First-principles data

Calculations on the reaction CH3OH* → CH3O* + H* on Ru(0001) precovered with 2.9 CH2CHCH2 per nm² (1.02 nm² cell) with RPBE//rev-vdW-DF2 (remark: any barrier to entering the layer is left out) yield a TS energy vs. gas-phase reactant of 0.97 eV.
With rev-vdW-DF2, we obtain for decomposition of adsorbed CH3OH to adsorbed CH3 and adsorbed OH on Mo(110) with 8.0 preadsorbed O atoms per nm² (1.12 nm² cell) (remark: this method missed its lab check on clean surfaces' barriers; any barrier to entering the layer is left out) a TS energy vs. gas-phase reactant of 0.26 eV.